Q: What does DFT (r2SCAN) give for a Zn atom (bonded to 4 O; 3.59 Å from the defect) at an O vacancy (charge 0; the missing O was bonded to 3 In and 1 Zn; nearest metals Zn at 1.7 Å, In at 2.1 Å, In at 2.1 Å, In at 2.6 Å and In at 3.5 Å) in In-Ga-Zn oxide (amorphous, 2:1:1 metal atomic ratio) (remark: not checked against measurements; a learned potential made the glass; with the core hole its sign may differ)?
A: The initial-state chemical shift of the Zn 1s binding energy from its mean in the defect-free film is 0.00 eV and the initial-state Zn 1s core-level shift (CLS) from the same atom's binding energy in the pristine structure is -0.17 eV.

Task: estimate the DFT (r2SCAN) result for a Zn atom (neighbours O at 1.87, 1.92, 1.94 and 2.13 Å; nearest metal Zn at 3.05 Å) in am-InGaZnO4 (defect-free, quenched sample 8) (remark: not checked against measurements; a learned potential made the glass).
Answer: initial-state chemical shift of the Zn 1s binding energy from its mean in the defect-free film -0.43 eV

Task: estimate the DFT (r2SCAN) result for a Zn atom (bonded to 4 O; 2.91 Å from the defect) at interstitial H (charge -1; as a hydroxyl; nearest metals Zn at 2.3 Å, Zn at 2.4 Å, Zn at 2.5 Å, Zn at 2.7 Å and Zn at 2.9 Å) in amorphous In-Zn oxide (In:Zn = 1:3) (remark: not checked against measurements; a learned potential made the glass; it may ionize in a larger cell; metals trap two of the electrons, and in HSE06 such forms are almost never as stable as charge +1; includes a lasting rearrangement of the glass; without the cell's charged background, about 0.2 eV higher per unit of positive charge; with the core hole its sign may differ).
Answer: initial-state chemical shift of the Zn 1s binding energy from its mean in the defect-free film 0.09 eV and initial-state Zn 1s core-level shift (CLS) from the same atom's binding energy in the pristine structure 0.12 eV

Task: estimate the DFT (r2SCAN) result for a Zn atom (bonded to 4 O; 2.71 Å from the defect) at an O vacancy holding one H (charge -1; as H on metal; the missing O was bonded to 4 Zn; nearest metals Zn at 1.5 Å, Zn at 1.7 Å, In at 2.1 Å, Zn at 2.7 Å and Zn at 3.3 Å) in amorphous In-Ga-Zn oxide (In:Ga:Zn = 1:1:4) (remark: not checked against measurements; a learned potential made the glass; it may ionize in a larger cell; metals trap two of the electrons, and in HSE06 such forms are almost never as stable as charge +1; without the cell's charged background, about 0.2 eV higher per unit of positive charge; with the core hole its sign may differ).
Answer: initial-state chemical shift of the Zn 1s binding energy from its mean in the defect-free film -0.03 eV and initial-state Zn 1s core-level shift (CLS) from the same atom's binding energy in the pristine structure 0.07 eV

Q: What does DFT (r2SCAN) give for a Zn atom (neighbours O at 1.91, 1.95 and 2.01 Å; H at 1.66 Å; nearest metal Ga at 2.76 Å; 1.5 Å from the defect) at an O vacancy holding one H (charge +1; as H on metal; the missing O was bonded to 1 Ga and 3 Zn; nearest metals Zn at 1.5 Å, Zn at 2.1 Å, Zn at 2.1 Å, Ga at 2.4 Å and Zn at 3.4 Å) in amorphous Ga-Zn oxide (Ga:Zn = 1:5) (remark: not checked against measurements; a learned potential made the glass; without the cell's charged background, about 0.2 eV higher per unit of positive charge; with the core hole its sign may differ)?
A: The initial-state chemical shift of the Zn 1s binding energy from its mean in the defect-free film is 0.96 eV and the initial-state Zn 1s core-level shift (CLS) from the same atom's binding energy in the pristine structure is 0.93 eV.

Q: What does DFT (r2SCAN) give for a Zn atom (bonded to 4 O; 3.58 Å from the defect) at an O vacancy holding one H (charge -1; as H on metal; the missing O was bonded to 1 In, 1 Ga and 2 Zn; nearest metals Zn at 2.0 Å, In at 2.1 Å, Zn at 2.3 Å, Ga at 2.4 Å and Zn at 2.9 Å) in In-Ga-Zn oxide (amorphous, 5:1:6 metal atomic ratio) (remark: not checked against measurements; a learned potential made the glass; it may ionize in a larger cell; metals trap two of the electrons, and in HSE06 such forms are almost never as stable as charge +1; without the cell's charged background, about 0.2 eV higher per unit of positive charge; with the core hole its sign may differ)?
A: The initial-state chemical shift of the Zn 1s binding energy from its mean in the defect-free film is -0.04 eV and the initial-state Zn 1s core-level shift (CLS) from the same atom's binding energy in the pristine structure is 0.28 eV.

Q: What does DFT (r2SCAN) give for a Zn atom (bonded to 4 O; 3.35 Å from the defect) at interstitial H (charge -1; as H on metal; nearest metals Ga at 1.6 Å, In at 2.2 Å, Zn at 3.2 Å, Zn at 3.3 Å and Zn at 3.3 Å) in amorphous In-Ga-Zn oxide (In:Ga:Zn = 3:1:2) (remark: not checked against measurements; a learned potential made the glass; usually not the lowest form at this charge; without the cell's charged background, about 0.2 eV higher per unit of positive charge; with the core hole its sign may differ)?
A: The initial-state chemical shift of the Zn 1s binding energy from its mean in the defect-free film is 0.42 eV and the initial-state Zn 1s core-level shift (CLS) from the same atom's binding energy in the pristine structure is 0.06 eV.

Q: What does DFT (r2SCAN) give for a Zn atom (bonded to 4 O; 3.11 Å from the defect) at an O vacancy holding one H (charge +1; as H on metal; the missing O was bonded to 4 Zn; nearest metals Zn at 1.8 Å, Zn at 1.8 Å, Zn at 2.4 Å, Zn at 2.9 Å and Zn at 3.1 Å) in amorphous indium-zinc oxide (1:5 In:Zn) (remark: not checked against measurements; a learned potential made the glass; without the cell's charged background, about 0.2 eV higher per unit of positive charge; with the core hole its sign may differ)?
A: The initial-state chemical shift of the Zn 1s binding energy from its mean in the defect-free film is -0.03 eV and the initial-state Zn 1s core-level shift (CLS) from the same atom's binding energy in the pristine structure is 0.01 eV.